Computed values

| crystal | symmetry | system | method | remark | surface energy per unit area [J/m²] |
|---|---|---|---|---|---|
| Na$_{2}$Au | No. 140 | (101) slab | PBE | - | 0.35 |
| CdI$_{2}$ | No. 137 | (001) slab | r²SCAN+rVV10 | - | 0.10 |
| ZnMo$_{6}$S$_{8}$ | No. 1 | (010) slab | r2SCAN | - | 0.44 |
| L10 CuAu | P4/mmm | (001) surface | PBE | - | 1.22 |
| La$_{2}$Ni$_{5}$C$_{3}$ | No. 127 | (110) slab, NSP calculation | r2SCAN | - | 1.95 |
| CdSnCl$_{6}$ | No. 148 | (0001) slab | r²SCAN+rVV10 | - | 0.16 |
| Co2P | Fm-3m | (110) surface, no spin | PBE | - | 2.06 |
| AcPd | No. 63 | (111) slab | r²SCAN+rVV10 | - | 0.96 |
| AuCd-type MoIr | - | (101) slab | PBE | - | 3.02 |
| Ac$_{2}$MgNi$_{2}$ | No. 127 | (201) slab, NSP calculation | r2SCAN | - | 0.82 |
| K$_{7}$CuSc$_{8}$Cl$_{16}$F$_{16}$ | No. 42 | (021) slab | r2SCAN | - | 0.39 |
| RhPtGe | Pnma | (210) surface | r2SCAN | - | 1.82 |
| Ba$_{2}$CuO$_{2}$Cl | No. 166 | (10$\bar{1}$7) slab | r²SCAN+rVV10 | - | 0.58 |
| Ra2PdAg | Fm-3m | (111) surface | r²SCAN+rVV10 | - | 0.59 |
| CeSi | No. 63 | (010) slab | PBE | - | 0.78 |
| K3Bi4Te8 | R-3m | (01-12) surface, another cut | r2SCAN | - | 0.20 |
| CsCl-type RhAl | - | (211) slab | PBE | - | 2.04 |
| Ca2Y6S7 | Fm-3m | (100) surface | r²SCAN+rVV10 | - | 0.87 |
| D8m W$_{5}$Si$_{3}$ | - | (211) slab | r2SCAN | - | 2.45 |
| Si$_{4}$BC$_{4}$P | No. 156 | (0001) slab | r2SCAN | may be polar | 3.28 |
| Yb$_{2}$MgSi$_{2}$ | No. 127 | (110) slab | r²SCAN+rVV10 | - | 1.38 |
| La$_{5}$Si$_{3}$ | No. 140 | (112) slab | PBE | - | 0.87 |
| BaPd$_{2}$ | No. 74 | (011) slab | r²SCAN+rVV10 | - | 0.67 |
| SrCe$_{4}$Rh$_{5}$ | No. 63 | (010) slab | PBE | - | 0.31 |